Calculated properties

crystal; symmetry; method; volume [Å³/atom]
In3ZnAsTe4; P1; DFT-r2SCAN; 33.1